DFT results

BP (F-43m) with S on 3.12% of the P sites (1.3×10²¹ cm⁻³), periodic array of neutral dopants, at the undoped r2SCAN lattice, no spin-orbit coupling by DFT-r2SCAN (remark: not checked against measurements) => Fermi energy measured from the bottom of the conduction band 0.290 eV